First-principles data

- HfPt2Si2 (I4/mmm): DFT (PBEsol) (remark: without LO-TO splitting) highest phonon wavenumber at q = 0 (without LO–TO splitting) 561 cm⁻¹
- CsBrF2 (Pnnm): r2SCAN+D4 (remark: without LO-TO splitting) highest phonon wavenumber at q = 0 (without LO–TO splitting) 450 cm⁻¹
- rhombohedral InTi2N (R3m), on the lattice of Hf2InN: MACE-MPA-0 (machine-learned potential) (remark: without LO-TO splitting) highest phonon wavenumber at q = 0 (without LO–TO splitting) 456 cm⁻¹
- Sr2YNbO6 (C2/m): MACE-MPA-0+D3(BJ) (machine-learned potential) (remark: without LO-TO splitting) highest phonon wavenumber at q = 0 (without LO–TO splitting) 749 cm⁻¹
- tetragonal ordered Hf0.5Zr0.5O2 (I-4m2), at 5 GPa: r2SCAN meta-GGA (remark: without LO-TO splitting) highest phonon wavenumber at q = 0 (without LO–TO splitting) 671 cm⁻¹
- rhombohedral SnNa2TeO6 (R-3): DFT (PBEsol) (remark: without LO-TO splitting) highest phonon wavenumber at q = 0 (without LO–TO splitting) 774 cm⁻¹
- cubic SnAuCu (F-43m): HSE06 hybrid DFT (remark: without LO-TO splitting) highest phonon wavenumber at q = 0 (without LO–TO splitting) 153 cm⁻¹
- orthorhombic InCd2PN4 (Pmn21): r2SCAN meta-GGA (remark: without LO-TO splitting) highest phonon wavenumber at q = 0 (without LO–TO splitting) 903 cm⁻¹
- BaCuSn3 (I4mm): DFT (PBEsol) (remark: without LO-TO splitting) highest phonon wavenumber at q = 0 (without LO–TO splitting) 179 cm⁻¹
- orthorhombic Bi2La3Te (Immm): PET-OMAD-S (machine-learned potential) (remark: without LO-TO splitting) highest phonon wavenumber at q = 0 (without LO–TO splitting) 124 cm⁻¹
- HfTi2Mo (Immm), on the lattice of HfTi2Cr: HSE06 hybrid DFT (remark: without LO-TO splitting) highest phonon wavenumber at q = 0 (without LO–TO splitting) 281 cm⁻¹
- trigonal Al2Cd2S2Se3 (P-3m1): r2SCAN+D3(BJ) (remark: without LO-TO splitting) highest phonon wavenumber at q = 0 (without LO–TO splitting) 572 cm⁻¹